## TiC electrode on HfO2/SiO2 (2.2 nm/0.4 nm) with 1 cap-plane Al, 3 oxygen-plane and 4 contact-plane vacancies, and the second plane containing both 1 N and 2 O
drift-diffusion with the PBEsol/HSE06 barrier results
transistor threshold voltage VTH: 0.662 V
channel sheet charge density: 0.906 10¹²/cm²

## dielectric stack of 2.6 nm HfO2 over 0.4 nm SiO2 topped with WC and containing 1 capping-plane yttrium and 2 oxygen-plane nitrogen atoms
drift-diffusion with the PBEsol/HSE06 barrier results
transistor threshold voltage VTH: 0.293 V